Calculated properties

Crystal  Symmetry  Case  Theory  Remark  Result
MgO  Fm-3m  interstitial Pt, in the lowest form on its migration path  PBEsol  not checked against measurements  algebraically smallest eigenvalue of P_ij, the elastic dipole tensor, in the 0 charge state (positive if the crystal expands) 27.2 eV; median of the three elastic dipole tensor eigenvalues for the defect with charge 0 (positive when the crystal tends to expand) 33.7 eV; highest principal component of the elastic dipole tensor, P_max (charge state 0, positive for expansion of the host) 45.9 eV
bare (-111) surface of monoclinic ZrO2  -  reaction Zr(CH3COO)3* + CH3COOH(g) → Zr(CH3COO)4* + H* (on O) at a top Zr atom (originally bonded to 6 O), 1.33 nm² cell  ωB97M-V//r2SCAN+rVV10  not checked against measurements; a state may be metastable  reaction energy of the ligand's uptake -0.57 eV
surface reaction Ir(CH2CHCH2)(CO)3_ads → Ir(CH2CCH2)(CO)3_ads + H_ads on Ir(111) with 5.6 × 10¹⁴ cm⁻² of preadsorbed NH  -  1.61 nm² cell  optB88-vdW//rev-vdW-DF2  the same calculation in rev-vdW-DF2 missed its lab check on clean surfaces' barriers; the layer has a lower arrangement that the search missed; the layer rearranges into a higher form than its reference, and a lower one may exist; the search may have missed a lower arrangement of the layer  TS energy vs. gas-phase reactant -2.32 eV; difference in gas-referenced transition-state energy between the covered and clean surfaces (covered − clean) 0.95 eV
Al8Mo3  C2/m  complex formed by a vacant aluminum site and carbon at an interstitial site, vacancy on the 4i Al site whose nearest neighbor is Mo at 2.55 Å, cell with β = 101°  RPBE  not checked against measurements  E_f − E_f,min for C sites, Al-rich limit bounded by zero native defect formation energy 0.94 eV; E_f − E_f,min for C sites, Mo-rich limit bounded by zero native defect formation energy 0.05 eV; E_f − E_f,min for C sites at mid-range chemical potentials 0.50 eV
alpha-quartz GeO2  P3121  Mg on Ge's site, net spin 4 μB at charge +2 and 3 μB at charge +1, in a metastable form at charge +2 and +1  HSE06  the same atoms are lower as another defect  (2+/1+) charge transition level above the VBM 0.55 eV; (2+/1+) charge transition level below the CBM 5.03 eV
α-Al2O3  R-3c  cobalt at an interstitial site, charge 0, spin 1/2, about C1 symmetry, nucleus: Al with 6 O at 1.89 to 1.95 Å, 2.31 Å from the atom with the most spin  DD-PBE0 on HSE06 geometries  this charge is never the stable one  quadrupole coupling constant C_Q(²⁷Al) -3.70 MHz; net unpaired spin inside the atomic Voronoi polyhedron -0.005 electrons
bare Cu(100)  -  O atom (bonded to C, and to 2 Cu of the surface; one of 2 alike) of intact adsorbed Mo(CO)6, coverage 0.99 per nm²  r2SCAN ΔSCF on r2SCAN+rVV10 geometries  not checked against measurements; at best metastable, as a reacted form is lower  O 1s XPS chemical shift (work function of the adsorbate-free surface added) from O bound to C in gas-phase molybdenum hexacarbonyl -3.89 eV; initial-state part of the O 1s shift (relative to O bonded to C in gaseous hexacarbonylmolybdenum, after adding the adsorbate-free surface's work function) -0.50 eV; final-state (screening) part of the O 1s shift (relative to O bonded to C in gaseous hexacarbonylmolybdenum, after adding the adsorbate-free surface's work function) -3.39 eV
ZrSSe/ZrSe2 van der Waals bilayer in AbC AbC stacking, upper ZrSSe layer with S facing ZrSe2, Se facing vacuum and Zr in between  -  sites lettered from the bottom, anions in capitals, strained to a common lattice  HSE06 on r2SCAN+rVV10 geometries  not checked against measurements  E_v(Γ) vs. top-surface vacuum level -6.167 eV; layer 1 contribution to the VBM (layers counted from the bottom) 99 %; layer 2 contribution to the VBM (layers counted from the bottom) 1 %; energy of the conduction band bottom at M with the top-side vacuum level set to zero -5.099 eV; CBM weight on layer 1 from the bottom 83 %; CBM weight on layer 2 from the bottom 17 %
O_i near the amorphous-Al2O3/β-Ga2O3(-201) heterointerface  -  3.1 Å into the amorphous Al2O3 from interface 1, bonded to 2 Al + 1 O at charge +2, bonded to 3 Al at charge -2  r2SCAN  one site in one model; shallow levels aren't counted; its depth differs with its charge  preferred charge state for Fermi level at VBM (β-Ga2O3) 2 e; lowest-formation-energy charge state, E_F at CBM of β-Ga2O3 -2 e
β-Si3N4 (0001) facet functionalized with NH2 at 6.0/nm² and NH at 6.0/nm²  -  Si atom (in C2H10N3Si; bonded to H and 2 N, and to N of the surface) of the adsorbed product of the step N-SiH(NMe2)2* + N2H4 → N-SiH(NMe2)(NHNH2)* + HNMe2 (earlier: SiH(NMe2)3 binds at N-H and loses NMe2 as HNMe2), coverage 0.67 per nm²  r2SCAN+rVV10  the product may have lower forms  Si–H bond length 1.50 angstrom; Si–N bond length 1.73 angstrom; adsorbate–surface Si–N bond length 1.70 angstrom; vertical position with respect to the top non-H surface atom prior to adsorption 1.6 angstrom
a-In-Zn-O (cation ratio In:Zn = 1:2)  -  O atom (bonded to 1 In and 3 Zn at 1.94 to 2.35 Å), defect-free, quenched sample 5  HSE06 on r2SCAN geometries  such values missed their lab check; a learned potential made the glass  nuclear quadrupole coupling constant C_Q of ¹⁷O -3.34 MHz
aqueous oxidation of the Si-As bond of SiH2(OH)-AsH2 (a cluster model of arsenic-doped silicon) by H2O2 with F⁻  -  3 further explicit waters, etchant at 1 mol/L, its parts already together, multistep oxidation  r2SCAN-D4/SMD//B3LYP-D4  this method missed its lab check  relative Gibbs energy of the pre-reactive complex (25 °C, separated reactants as zero) 8.1 kJ mol⁻¹; free energy of the Si–F bond-forming transition state TS1 relative to the isolated reactants at 25 °C 40.3 kJ mol⁻¹; ΔG(INT1, adduct) at 25 °C relative to separated reactants 16.7 kJ mol⁻¹; Gibbs free energy of TS2 (Si–As bond cleavage) relative to the separated reactants at 25 °C 21.5 kJ mol⁻¹; G_rel of intermediate 2 after bond scission and attachment of a new group to the center (25 °C, reference: separated reactants) 11.9 kJ mol⁻¹; Gibbs energy of the third transition state relative to the separated reactants (As-O forms, O-O breaks and 2 H transfers, 25 °C) 29.3 kJ/mol
clean (11-20) face of AlN  -  neutral B atom on Al's site, 1.07 nm² cell  RPBE//r2SCAN+rVV10  r2SCAN+rVV10 missed its lab check  segregation energy to the first atomic layer from the fifth (negative values favor segregation) -2.17 eV; segregation energy from the fifth to the second atomic layer (negative if favorable) -0.30 eV; segregation energy from the fifth to the third atomic layer (negative if favorable) -0.03 eV; energy of the substituent in layer 4 relative to layer 5 (negative if favourable) -0.07 eV
MoSSe homobilayer stacked AbA AbA, atomic sequence Se-Mo-S-S-Mo-Se from the bottom  -  at +4% biaxial strain, sites lettered from the bottom, anions in capitals  optB86b-vdW  not checked against measurements; sensitive to the choice of valence shells  relative energy with respect to AbA BcB stacking 87.43 meV per unit cell; vdW gap d_vdW (atomic plane to atomic plane) 3.611 angstrom
wurtzite CdSe (P6₃mc) in which 2.78% of the Se sites hold Br, a dopant density of 4.9×10²⁰ cm⁻³  -  periodic array of neutral dopants, at the undoped r2SCAN+rVV10 lattice, site symmetry 3m  r2SCAN  not checked against measurements  ⟨d_NN⟩ around Br 2.874 angstrom; shortest Br nearest-neighbor distance 2.867 angstrom; maximum nearest-neighbour distance of Br 2.896 angstrom; displacement of the Br atom from its ideal lattice site 0.00 angstrom; average nearest-neighbor distance of the replaced atom in the undoped crystal 2.642 angstrom
otherwise H-covered Si(111)  -  band of the umbrella of SiH3 bonded to Si (one mode per cell) at the reacting site after the step Si2H6(g) → Si2H5* + H* (at two neighbouring top atoms (bare Si and bare Si)), 1.2 nm² cell  r2SCAN+rVV10  the product may have lower forms  ω_harm 866 cm⁻¹; harmonic frequency with H replaced by D 640 cm⁻¹